Relaxed structures from a DFT study of Ni substituting for Al at the coincidence interface of Al-terminated θ-CuAl2(001) with O-terminated α-quartz SiO2(0001)

They can include metastable forms and reference structures, such as a clean host or a free molecule. Learned potentials proposed many of the starting structures, and made any amorphous part.

A slab (Al59Cu30NiO60Si25, net moment 1.7 μB), relaxed in r2SCAN with the first 33 atoms held:
175
Lattice="6.0007 6.0007 0 -12.0015 6.0007 0 0 0 34.44" pbc="T T F"
Si 0.973 8.276 14.96
Si -8.948 5.575 15.169
Si -3.844 6.82 15.224
Si -0.735 3.488 15.343
Si -7.188 10.127 15.366
O -0.461 8.734 15.455
O -10.153 6.341 15.935
O -2.442 6.659 16.078
O 3.544 3.689 16.25
O -8.274 4.513 16.232
O -5.091 6.608 16.162
O 2.003 7.923 16.155
O 0.512 3.317 16.334
O -2.027 3.926 16.295
Al -1.923 8.589 16.326
O -5.868 10.186 16.315
Al -11.251 5.637 17.222
Cu -9.641 8.009 17.177
Al -3.192 2.905 17.411
Al -2.028 5.475 17.397
Cu 2.129 6.307 17.576
Al 0.736 4.32 17.81
Al -5.433 6.169 17.845
Al 3.356 4.197 17.956
Al -7.807 4.883 18.028
Cu -5.854 8.768 18.124
Cu 0.384 1.928 18.578
Cu -5.693 3.621 18.627
Al 4.371 6.695 18.581
Al -0.073 6.829 18.58
Al -7.758 7.617 18.769
Cu -3.624 4.786 19.001
Al -4.044 9.908 18.999
O -8.61 7.802 6.536
O -3.503 9.713 6.499
O -0.251 0.676 6.575
O -3.266 3.972 6.568
O 1.551 5.706 6.676
O -10.897 6.512 7.412
O -6.267 7.832 7.605
O -2.166 4.126 7.74
O 2.674 5.835 7.826
Si -4.075 9.253 7.904
Si -7.908 7.769 7.985
Si -3.746 4.031 8.112
O -5.752 9.102 8.079
Si -0.336 0.577 8.186
Si 1.144 5.425 8.217
O -3.459 7.805 8.329
O -4.451 5.33 8.737
O -4.336 2.749 8.847
O 0.858 3.967 8.791
O -8.237 6.423 8.814
O 5.204 5.306 8.996
O -8.239 9.001 8.991
O -0.684 1.849 9.094
O 0.291 6.518 9.053
O -3.818 10.295 9.144
Si -3.895 6.704 9.4
Si -0.029 3.114 9.835
Si -7.514 10.152 9.839
Si -8.951 5.438 9.857
Si 0.898 7.781 9.877
O -2.596 6.33 10.292
O -1.212 4.039 10.4
O -5.057 7.263 10.376
O -0.261 8.588 10.649
O 3.324 4.896 10.691
O -7.793 4.749 10.75
O -9.932 6.252 10.875
O 1.948 7.182 10.945
O -6.461 9.516 10.899
O 0.88 2.591 11.07
Si -1.936 5.208 11.223
Si -5.686 8.235 11.477
Si -6.906 3.725 11.588
Si 2.694 5.963 11.698
Si -10.465 7.373 11.902
O -3.1 4.442 12.05
O -0.878 5.971 12.178
O -5.735 4.553 12.344
O -6.72 7.33 12.342
O -4.508 8.783 12.451
O 1.611 5.115 12.577
O 3.809 6.692 12.604
O -1.875 9.015 12.704
O -9.25 7.948 12.827
O 0.418 0.741 12.906
Si -4.31 4.619 13.086
Si 0.269 5.689 13.272
Si -3.315 9.238 13.383
Si -7.779 7.762 13.475
Si -1.004 0.797 13.673
O -4.024 6.045 13.836
O -9.486 4.76 13.882
O 0.761 7.035 13.976
O -7.144 9.104 14.12
O -4.252 3.468 14.194
O -0.402 4.704 14.354
O -1.113 2.177 14.514
O -7.862 6.651 14.663
O 4.766 5.63 14.765
O -3.392 8.397 14.838
Cu -1.882 8.473 18.867
Cu -9.75 6.345 19.193
Cu -1.038 4.262 19.505
Cu -4.088 7.401 19.53
Cu 2.037 7.693 19.584
Cu -7.038 10.35 19.695
Al -2.128 6.31 20.607
Al 0.922 5.461 20.781
Al -6.021 8.331 20.841
Al -0.198 2.295 20.91
Al 2.836 3.528 20.93
Al -5.132 5.421 20.857
Al -0.102 8.4 20.872
Al -3.111 3.506 21.027
Al 3.878 6.3 21.079
Al -7.948 6.364 21.065
Al -2.876 9.211 21.114
Al -4.901 11.155 21.139
Cu -10.081 7.381 21.875
Cu -1.033 4.414 21.994
Cu 1.901 7.415 22.04
Cu -6.997 4.362 22.11
Cu -4.039 7.319 22.095
Cu -7.031 10.317 22.103
Al -0.099 0.409 23.243
Al 0.993 3.416 23.22
Al -3.047 5.334 23.242
Al -8.029 8.292 23.224
Al -1.996 2.321 23.254
Al -4.986 3.438 23.299
Al -9.071 5.277 23.311
Al -6.068 6.395 23.33
Al -4.987 9.361 23.318
Al 2.832 5.303 23.359
Al 0.02 6.315 23.377
Al -1.916 8.247 23.396
Cu -1.039 4.318 24.414
Cu -10.046 7.33 24.383
Cu -7.023 4.347 24.547
Cu -4.022 7.343 24.516
Cu 2.005 7.396 24.453
Cu -7.041 10.321 24.462
Ni 1.139 5.205 25.489
Al -0.055 2.306 25.551
Al -3.085 3.435 25.609
Al 2.806 3.451 25.561
Al -8.007 6.42 25.631
Al -1.924 6.354 25.594
Al 4.004 6.376 25.606
Al -0.027 8.275 25.649
Al -4.997 11.3 25.595
Al -4.998 5.325 25.716
Al -6.101 8.301 25.662
Al -3.081 9.397 25.73
Cu -1.052 4.277 26.833
Cu -10.059 7.36 26.851
Cu 2.047 7.408 26.886
Cu -7.073 10.359 26.884
Cu -7.044 4.338 27.018
Cu -4.043 7.368 26.989
Al 0.101 6.211 27.658
Al -1.829 2.184 27.823
Al 1.009 3.452 27.787
Al 2.806 5.275 27.772
Al -1.781 8.072 27.83
Al -0.008 0.314 27.93
Al -4.89 3.471 27.886
Al -9.157 5.315 27.884
Al -3.032 5.293 27.891
Al -6.25 6.545 27.879
Al -8.113 8.398 27.897
Al -5.007 9.476 27.894

A slab (Al59Cu30NiO60Si25, net moment 1.7 μB), relaxed in r2SCAN with the first 33 atoms held:
175
Lattice="6.0007 6.0007 0 -12.0015 6.0007 0 0 0 34.44" pbc="T T F"
Si 0.973 8.276 14.96
Si -8.948 5.575 15.169
Si -3.844 6.82 15.224
Si -0.735 3.488 15.343
Si -7.188 10.127 15.366
O -0.461 8.734 15.455
O -10.153 6.341 15.935
O -2.442 6.659 16.078
O 3.544 3.689 16.25
O -8.274 4.513 16.232
O -5.091 6.608 16.162
O 2.003 7.923 16.155
O 0.512 3.317 16.334
O -2.027 3.926 16.295
Al -1.923 8.589 16.326
O -5.868 10.186 16.315
Al -11.251 5.637 17.222
Cu -9.641 8.009 17.177
Al -3.192 2.905 17.411
Al -2.028 5.475 17.397
Cu 2.129 6.307 17.576
Al 0.736 4.32 17.81
Al -5.433 6.169 17.845
Al 3.356 4.197 17.956
Al -7.807 4.883 18.028
Cu -5.854 8.768 18.124
Cu 0.384 1.928 18.578
Cu -5.693 3.621 18.627
Al 4.371 6.695 18.581
Al -0.073 6.829 18.58
Al -7.758 7.617 18.769
Cu -3.624 4.786 19.001
Al -4.044 9.908 18.999
O -8.611 7.802 6.537
O -3.503 9.714 6.499
O -0.25 0.678 6.575
O -3.266 3.972 6.569
O 1.548 5.705 6.676
O -10.897 6.512 7.413
O -6.268 7.832 7.604
O -2.167 4.126 7.742
O 2.671 5.834 7.825
Si -4.075 9.254 7.904
Si -7.909 7.769 7.985
Si -3.747 4.031 8.112
O -5.752 9.102 8.08
Si -0.336 0.577 8.186
Si 1.142 5.425 8.216
O -3.459 7.805 8.329
O -4.452 5.331 8.737
O -4.339 2.749 8.846
O 0.856 3.968 8.792
O -8.237 6.421 8.813
O 5.2 5.305 8.993
O -8.24 8.999 8.993
O -0.683 1.848 9.096
O 0.289 6.518 9.053
O -3.82 10.295 9.145
Si -3.895 6.704 9.4
Si -0.029 3.114 9.836
Si -7.514 10.151 9.839
Si -8.952 5.438 9.856
Si 0.897 7.781 9.876
O -2.595 6.33 10.291
O -1.213 4.038 10.402
O -5.057 7.263 10.377
O 3.325 4.895 10.693
O -0.261 8.588 10.65
O -7.794 4.749 10.75
O -9.932 6.253 10.874
O 1.948 7.181 10.942
O -6.459 9.517 10.897
O 0.88 2.592 11.072
Si -1.937 5.208 11.223
Si -5.686 8.235 11.477
Si -6.907 3.725 11.588
Si 2.694 5.963 11.698
Si -10.466 7.373 11.903
O -3.102 4.442 12.048
O -0.879 5.971 12.178
O -5.737 4.554 12.346
O -6.722 7.331 12.341
O -4.51 8.783 12.453
O 1.609 5.115 12.576
O 3.807 6.693 12.605
O -1.876 9.014 12.703
O -9.251 7.946 12.829
O 0.416 0.739 12.905
Si -4.311 4.619 13.086
Si 0.269 5.689 13.272
Si -3.316 9.238 13.384
Si -7.779 7.762 13.475
Si -1.005 0.797 13.672
O -4.025 6.045 13.836
O -9.486 4.76 13.883
O 0.761 7.035 13.976
O -7.145 9.104 14.12
O -4.252 3.468 14.194
O -0.402 4.703 14.353
O -1.112 2.177 14.514
O -7.861 6.651 14.664
O 4.765 5.63 14.765
O -3.392 8.397 14.839
Cu -1.88 8.475 18.867
Cu -9.755 6.355 19.219
Cu -1.035 4.247 19.506
Cu -4.079 7.395 19.526
Cu 2.035 7.695 19.582
Cu -7.019 10.355 19.684
Al -2.108 6.308 20.602
Al 0.953 5.414 20.745
Al -5.99 8.352 20.841
Al -0.19 2.269 20.897
Al 2.886 3.475 20.937
Al -5.128 5.421 20.87
Al -0.108 8.4 20.879
Al -3.124 3.506 21.034
Al 3.891 6.285 21.061
Al -7.925 6.41 21.108
Al -2.875 9.219 21.11
Al -4.886 11.128 21.172
Cu -10.075 7.355 21.896
Cu -1.023 4.382 21.988
Cu 1.914 7.385 22.026
Cu -6.994 4.386 22.105
Cu -4.022 7.316 22.076
Cu -7.016 10.317 22.106
Al -2.01 2.312 23.249
Al 1.014 3.367 23.182
Al -3.047 5.311 23.229
Al -0.066 6.372 23.209
Al -0.095 0.405 23.256
Al -4.995 3.428 23.289
Al -9.087 5.261 23.343
Al 2.869 5.267 23.311
Al -7.984 8.296 23.295
Al -6.062 6.442 23.369
Al -1.934 8.276 23.374
Al -5.053 9.297 23.416
Cu -1.017 4.329 24.402
Cu -10.051 7.326 24.419
Cu 1.954 7.35 24.435
Cu -7.038 4.344 24.532
Cu -3.98 7.297 24.482
Cu -7.074 10.357 24.484
Ni -6.174 8.153 25.484
Al -0.062 2.289 25.579
Al 2.921 3.337 25.621
Al -3.091 3.405 25.604
Al 1.013 5.277 25.595
Al -1.925 6.368 25.612
Al 4.001 6.425 25.614
Al -7.931 6.482 25.644
Al -3.115 9.378 25.647
Al -5.015 11.279 25.599
Al -5.008 5.318 25.67
Al -0.058 8.307 25.653
Cu -1.035 4.325 26.862
Cu -10.009 7.325 26.921
Cu -3.961 7.3 26.899
Cu 1.979 7.341 26.899
Cu -7.101 10.415 26.877
Cu -7.048 4.385 26.992
Al -5.147 9.261 27.649
Al -1.917 2.245 27.828
Al -9.266 5.133 27.818
Al 2.802 5.217 27.834
Al -6.095 6.55 27.804
Al -7.92 8.344 27.835
Al -0.057 0.401 27.871
Al -4.939 3.431 27.894
Al 0.984 3.366 27.888
Al -3.088 5.232 27.865
Al -0.072 6.363 27.883
Al -1.898 8.242 27.861
